First-principles data

[r²SCAN] CsNa2LaI6 (R3): static dielectric constant = 6.8
[r²SCAN] K4ZnSb2 (R-3m), -2% biaxial strain in the (10-10) plane: static dielectric constant = 7.6
[PBEsol] SrCaB4C4 (I422) (remark: doubtful): static dielectric constant = 21.7
[r²SCAN] yttrium oxide sulfide (Y2O2S) (C2/c), on the lattice of Bi2O2S: static dielectric constant = 34.2; vs experimental value: unstrained Y2O2S (P-3m1): static permittivity = 18 (approximate)